DFT results

Crystal  Symmetry  System  Functional  Remark  Result
tetragonal (P42/nmc) Hf0.5Zr0.5O2 with Sn on 12.5% of the cation sites  -  stress-free, one quasi-random Hf14Zr14Sn4O64 cell  DFT (PBEsol)  not checked against measurements  calculated band gap (counting any defect levels) 3.71 eV
alpha-quartz silicon(IV) oxide  P3221  Cr on the Si site, in its lowest form at each charge  DD-r²SCAN  the supercell may bias an open shell's anisotropy; not checked against measurements  lowest principal value of the elastic dipole (positive if it expands the crystal) (charge +1, Fermi level at the valence band top) -1.1 eV; middle principal value of the elastic dipole (positive if it expands the crystal) (charge +1, Fermi level at the valence band top) -0.9 eV; highest principal value of the elastic dipole (positive if it expands the crystal) (charge +1, Fermi level at the valence band top) 1.0 eV
F interstitial in low-density amorphous InGaZnO4 (4.75 g/cm³)  -  at a site where it rests at charge -1 as a fluoride ion, with F bonded to In at 2.16 Å, In at 2.24 Å, Fermi level at the conduction band minimum, against ½F2  HISS  a learned potential made the glass; not checked against measurements; one site in one model  formation energy (charge -1) -3.90 eV
gas-phase reaction TeMe2 + H2O → TeMe(OH) + CH4  -  -  ωB97M-V//PBE0-D3(BJ)  not checked against measurements; the barrier from the reactants' complex may be much higher  activation enthalpy at 298 K (one step, from separated reactants) 253.2 kJ/mol; Gibbs energy of activation at 298 K and 1 bar (one step, from separated reactants) 297 kJ/mol; Gibbs energy of activation at 500 K and 1 bar (one step, from separated reactants) 326 kJ/mol; Gibbs energy of activation at 700 K and 1 bar (one step, from separated reactants) 354 kJ/mol
C15 ZrZn2  Fd-3m  -  RPBE//rev-vdW-DF2  only collinear orders in a small cell were searched  net magnetic moment per formula unit 0.93 μB; largest atomic moment 0.78 μB
the reaction SiHF3* → SiF3* + H* on Si-terminated C54-TiSi2(111)  -  -  RPBE//rev-vdW-DF2  not checked against measurements; a pose with a barely broken bond is lower  reaction energy (each species adsorbed separately) -0.17 eV
electron-impact dissociative attachment of TiOI gas forming TiI and O⁻  -  -  ωB97M-V//ωB97X-D3(BJ)  not checked against measurements; unsure, as CCSD(T) disagrees  thermochemical threshold energy at 0 K 5.48 eV
a free-standing (110) film of 8 cation layers cut from polar orthorhombic (Pca21) HfO2  -  polar axis c, with 3 × (O added as a peroxide) on each face per 36 Å² cell  r²SCAN+rVV10  the same calculation in HSE06 missed its lab check; the k-mesh can miss a band edge  ionisation energy (from the bulk band edge, face with the higher vacuum level) 8.71 eV; ionisation energy (from the bulk band edge, face with the lower vacuum level) 8.26 eV
Hf0.5Zr0.5O2 (polar orthorhombic Pca2₁) doped with Sc on 12.5% of the cation sublattice and charge-balanced by vacancies on 3.12% of O sites  -  (111) film at -2% biaxial strain, one quasi-random Hf14Zr14Sc4O62 cell, single domain, axis 1 the long one and 3 along the polarization as counted from fluorite  DFT (r2SCAN)  not checked against measurements; the polar phase is strongly distorted; functionals disagree widely  piezoelectric constant d33,f of a clamped film (along its normal) -2.49 pm/V
the reaction CCHCHCC* → CCHCHC* + C* on Ru(0001)  -  -  optB88-vdW//rev-vdW-DF2  the same calculation in rev-vdW-DF2 missed its lab check  activation barrier from the adsorbed reactant 1.15 eV
diamond cubic elemental silicon  Fd-3m  substitutional B atom neighboring Mn at an interstitial site, charge +1, spin 5/2, about C3v symmetry, nucleus: Mn with 1 B at 2.21 Å and 9 Si at 2.48 to 2.82 Å, part of the defect and with the most spin  r²SCAN on HSE06 geometries  transition-metal guests' couplings missed their lab check; the orbital term is left out, and may be large  isotropic ⁵⁵Mn hyperfine coupling a -48.7 MHz; axial ⁵⁵Mn hyperfine coupling b (A∥ = a + 2b) -0.81 MHz
H-covered AlN(0001) surface  -  reaction GaH(g) + H* → GaH2* (insertion in a surface bond) at a surface Al atom, H on three top atoms in four, 1.00 nm² cell  rev-vdW-DF2//r²SCAN+rVV10  not checked against measurements  adsorption energy before reaction (negative if bound) -2.52 eV; reaction energy (from the separated reactants to the product) -2.51 eV
ZB gallium monoarsenide  -  Ru on the Ga site, net spin 0 μB at charge +1 and 1 μB at charge 0  HISS  from an extrapolated curve; such barriers missed their lab check, and real ones can be far lower  classical capture barrier from the configuration-coordinate curves (electron capture at charge +1) 0.99 eV
transition state of the gas-phase reaction Ru(chd)(CO)2 + Si(NH2)(OSiH3)3 → RuH(NHSi(OSiH3)3)(chd)(CO)2  -  singlet path; second reactant: a molecular model of an amino group on oxide; surface modeled: silicon oxynitride; chd: 1,3-cyclohexadiene  ωB97X-D3(BJ)  -  H-N distance (breaking bond) 1.57 Å; H-N Mayer bond order (breaking bond) 0.21; Ru-H distance (forming bond) 1.60 Å; Ru-H Mayer bond order (forming bond) 0.62; Ru-N distance (forming bond) 2.16 Å; Ru-N Mayer bond order (forming bond) 0.50
aqueous-phase Si–O bond scission by HF + H3O⁺ in the SiO2 model cluster Si(OH)2F-OSiH3  -  3 further explicit waters, etchant at 1 mol/L, its parts already together, associative path  LC-ωPBE-D3(BJ)/SMD//B3LYP-D4  this method missed its lab check; the change with temperature is unreliable  log10 of the Eyring rate per bond in s⁻¹ (80 °C, 1 mol/L of preassociated etchant) 2.5
rock-salt MgO supercell with 1 of its 16 Mg atoms replaced by Ca  -  stress-free, space group Im-3m, pseudocubic axes a ≤ b ≤ c  r²SCAN+rVV10  not checked against measurements  lattice constant a 4.233 Å; lattice constant b 4.233 Å; lattice constant c 4.233 Å; volume per formula unit 18.96 Å³
amorphous mixed oxide of indium, gallium and zinc in the atomic proportions 1:2:1  -  O atom (bonded to 2 In and 1 Ga; 1.62 Å from the defect) at an O vacancy holding two H (charge +2; as one H on metal and a hydroxyl; the missing O was bonded to 1 In, 2 Ga and 1 Zn; nearest metals Ga at 1.7 Å, Ga at 2.2 Å, In at 2.4 Å, Zn at 2.5 Å and Zn at 3.6 Å)  LAK on r²SCAN geometries  such values missed their lab check; a learned potential made the glass  quadrupole coupling C_Q of ¹⁷O 3.86 MHz
ordered Hf0.5Zr0.5O2  Pc  Sr on the Hf site neighboring H at an interstitial site, polar orthorhombic phase, Hf and Zr in alternate (001) planes, charge -1, C1 symmetry, local vibrational mode: the 2nd highest of 2, a bend or wag of H across its bond to O  DFT (r2SCAN)  -  harmonic wavenumber 961 cm-1; harmonic wavenumber (¹⁸O in place of ¹⁶O at an O 0.97 Å from the defect's H) 959 cm-1
4H-carborundum  -  P on the Si site neighboring a Si-site vacancy, in the lowest form on its migration path  DFT (PBEsol)  a rival form or path lies close; not checked against measurements  relaxation volume (charge -2, Fermi level at the valence band top) 0.6 Å³; relaxation volume (charge -2, Fermi level at the conduction band bottom) 0.3 Å³
amorphous gallium zinc oxide with an atomic Ga:Zn ratio of 1:1  -  Ga atom (bonded to 4 O and 1 H; to 4 O without the defect; 2.03 Å from the defect) at an O vacancy holding one H (charge +1; as H on metal; the missing O was bonded to 2 Ga and 1 Zn; nearest metals Zn at 1.9 Å, Ga at 2.1 Å, Ga at 2.2 Å, Ga at 3.2 Å and Zn at 3.2 Å)  DFT (r2SCAN)  not checked against measurements; a learned potential made the glass; without the cell's charged background, about 0.2 eV higher per unit of positive charge; with the core hole its sign may differ  initial-state Ga 1s binding-energy shift (relative to its element's mean in the defect-free film) 0.38 eV; initial-state Ga 1s binding-energy shift (relative to the same atom without the defect) 0.45 eV
gas-phase dissociative ionization e⁻ + MoPhCl5 → MoPhCl4 + Cl⁺ + 2 e⁻  -  -  ωB97M-V//ωB97X-D3(BJ)  not checked against measurements  thermochemical threshold energy at 0 K 13.93 eV
film of SiO2 on (001) Si0.75Ge0.25 fully strained to Si  -  interstitial H (charge -1; 4.3 Å into the amorphous SiO2 from the interface; nearest its centre are H at 0.0 Å, Si at 1.5 Å and O at 2.2 Å) in a stack  PBEsol on HSE06 geometries  atoms' shifts narrowly missed their lab check; one small model of the interface; the alloy is an ordered stand-in  initial-state O 1s binding-energy shift caused by the defect (one atom 3.5 Å from the defect's centre) -0.51 eV; initial-state O 1s binding-energy shift caused by the defect (one atom 3.6 Å from the defect's centre, the lower in value of 2 sorts there) -0.71 eV; initial-state O 1s binding-energy shift caused by the defect (one atom 3.6 Å from the defect's centre, the higher in value of 2 sorts there) -0.54 eV
tetragonal (P42/nmc) ZrO2 with Cr on 12.5% of the cation sites and compensating vacancies on 3.12% of the O sites  -  stress-free, one quasi-random Zr28Cr4O62 cell  r²SCAN+rVV10  not checked against measurements; the tetragonal cell is distorted, and is tetragonal only on average  Hill bulk modulus 203 GPa; Hill shear modulus 86 GPa
oxygen vacancy near the Al2O3/Al0.25Ga0.75N(0001) interface  -  4.8 Å into the amorphous Al2O3 from interface 1, the Ga face, (0001), of Al0.25Ga0.75N against Al2O3, total charge +1, reaction: H in the O vacancy → the vacancy + H on a nearby anion  HISS  one path at one site in one model; not checked against measurements  forward barrier 2.71 eV; reverse barrier 0.80 eV; reaction energy (final less initial state) 1.91 eV